First-principles data

(Zn, Ti)-codoped Al0.67Sc0.33N in the rocksalt structure (4.17% and 4.17% of cation sites, respectively), zero pressure, one Al28Sc16Ti2Zn2N48 SQS by HSE06 on r²SCAN+rVV10 geometries (remark: the same calculation in r2SCAN+rVV10 missed its lab check) → total energy difference with respect to the wurtzite phase 100.2 meV per formula unit
(Mg, Mo)-codoped AlN in the rocksalt structure (12.5% and 4.17% of cation sites, respectively), zero pressure, one Al40Mg6Mo2N48 SQS by HSE06 on r²SCAN+rVV10 geometries (remark: the same calculation in r2SCAN+rVV10 missed its lab check) → total energy difference with respect to the wurtzite phase 187.4 meV per formula unit
La-doped layered hexagonal Ga0.75Sc0.25N (2.08% of cation sites, layers held flat), zero pressure, one Ga35Sc12LaN48 SQS by r²SCAN+rVV10 (remark: not checked against measurements) → total energy difference with respect to the wurtzite phase 270.7 meV per formula unit
cubic zinc-blende ZnO with 50% of the cations substituted by Be, zero pressure, one Zn24Be24O48 SQS by r2SCAN (remark: not checked against measurements) → total energy difference with respect to the wurtzite phase -13.5 meV per formula unit
cubic zinc-blende GaN with 8.33% of the cations substituted by Gd, zero pressure, one Ga44Gd4N48 SQS by PBEsol (remark: not checked against measurements) → total energy difference with respect to the wurtzite phase 21.0 meV per formula unit
(Be, Hf)-codoped AlN in the rocksalt structure (4.17% and 4.17% of cation sites, respectively), zero pressure, one Al44Be2Hf2N48 SQS by HSE06 on r²SCAN+rVV10 geometries (remark: the same calculation in r2SCAN+rVV10 missed its lab check) → total energy difference with respect to the wurtzite phase 289.6 meV per formula unit
Ca+V co-substituted AlN in the zinc blende structure (cation site fractions: Ca 33.3%, V 16.7%), zero pressure, one Al24Ca16V8N48 SQS by HSE06 on r²SCAN+rVV10 geometries (remark: not checked against measurements) → total energy difference with respect to the wurtzite phase 38.6 meV per formula unit
layered hexagonal (held flat) AlN with In on 25% of the cation sites, with the dopants confined to every second basal plane, stress-free, Al36In12N48 cell by r²SCAN+rVV10 (remark: not checked against measurements) → total energy difference with respect to the wurtzite phase 382.7 meV per formula unit
Ca+Si co-substituted GaN in the zinc blende structure (cation site fractions: Ca 16.7%, Si 16.7%), zero pressure, one Ga32Ca8Si8N48 SQS by r2SCAN (remark: not checked against measurements) → total energy difference with respect to the wurtzite phase 34.4 meV per formula unit
layered hexagonal (held flat) Al0.75Sc0.25N with Hf on 6.25% of the cation sites and compensating vacancies on 2.08% of the cation sites, stress-free, one quasi-random Al32Sc12Hf3N48 cell by LDA (remark: not checked against measurements) → total energy difference with respect to the wurtzite phase 41.4 meV per formula unit
Mg+Ta co-substituted AlN in the zinc blende structure (cation site fractions: Mg 25%, Ta 12.5%), zero pressure, one Al30Mg12Ta6N48 SQS by r²SCAN+rVV10 (remark: not checked against measurements) → total energy difference with respect to the wurtzite phase 91.9 meV per formula unit
zinc blende GaN doped with Ti on 18.8% of cation sites, charge-compensated by cation vacancies on 6.25% of cation sites, zero pressure, one Ga36Ti9N48 SQS by r2SCAN (remark: not checked against measurements) → total energy difference with respect to the wurtzite phase 32.7 meV per formula unit
cubic zinc-blende AlN with 25% of the cations substituted by Sc, zero pressure, one Al36Sc12N48 SQS by PBEsol (remark: not checked against measurements) → total energy difference with respect to the wurtzite phase 38.7 meV per formula unit
zinc blende ZnO with Ca on 25% of the cation sites, stress-free, one quasi-random Zn36Ca12O48 cell by HSE06 on r²SCAN+rVV10 geometries (remark: not checked against measurements) → total energy difference with respect to the wurtzite phase 49.3 meV per formula unit
cubic zinc-blende ZnO with 41.7% of the cations substituted by Cd, zero pressure, one Zn28Cd20O48 SQS by HSE06 on r²SCAN+rVV10 geometries (remark: not checked against measurements) → total energy difference with respect to the wurtzite phase 17.4 meV per formula unit
rocksalt (RS) GaN supercell with 12.5 substitutional Ca atoms per 100 cation sites and 4.17 compensating vacancies per 100 N sites, zero pressure, one Ga42Ca6N46 SQS by LDA (remark: the same calculation in r2SCAN+rVV10 missed its lab check) → total energy difference with respect to the wurtzite phase 522.1 meV per formula unit
layered hexagonal (held flat) AlN with Be on 2.08% of the cation sites and O on 2.08% of the anion sites, stress-free, one quasi-random Al47BeN47O cell by LDA (remark: not checked against measurements) → total energy difference with respect to the wurtzite phase 183.5 meV per formula unit
layered hexagonal phase of GaN containing calcium at 8.33% and zirconium at 8.33% of the cation sites, constrained to stay flat, zero pressure, one Ga40Ca4Zr4N48 SQS by HSE06 on r²SCAN+rVV10 geometries (remark: not checked against measurements) → total energy difference with respect to the wurtzite phase 345.4 meV per formula unit
rock salt-type AlN:Dy (4.17% of cations), zero pressure, one Al46Dy2N48 SQS by PBEsol (remark: the same calculation in r2SCAN+rVV10 missed its lab check) → total energy difference with respect to the wurtzite phase 243.2 meV per formula unit
cubic zinc-blende Al0.83Sc0.17N with 33.3% of the cations substituted by Ga, zero pressure, one Al24Ga16Sc8N48 SQS by PBEsol (remark: not checked against measurements) → total energy difference with respect to the wurtzite phase 51.8 meV per formula unit
layered hexagonal phase of GaN containing calcium at 8.33% and titanium at 8.33% of the cation sites, constrained to stay flat, zero pressure, one Ga40Ca4Ti4N48 SQS by r²SCAN+rVV10 (remark: not checked against measurements) → total energy difference with respect to the wurtzite phase 350.2 meV per formula unit
Gd-doped layered hexagonal Al0.83Sc0.17N (12.5% of cation sites, layers held flat), zero pressure, one Al34Sc8Gd6N48 SQS by r²SCAN+rVV10 (remark: not checked against measurements) → total energy difference with respect to the wurtzite phase 163.4 meV per formula unit
layered hexagonal (held flat) GaN with Zn on 8.33% of the cation sites and Ti on 8.33% of the cation sites, stress-free, one quasi-random Ga40Zn4Ti4N48 cell by r²SCAN+rVV10 (remark: not checked against measurements) → total energy difference with respect to the wurtzite phase 373.4 meV per formula unit
cubic zinc-blende Al0.83Sc0.17N with 4.17% of the cations substituted by In, zero pressure, one Al38Sc8In2N48 SQS by LDA (remark: not checked against measurements) → total energy difference with respect to the wurtzite phase 64.9 meV per formula unit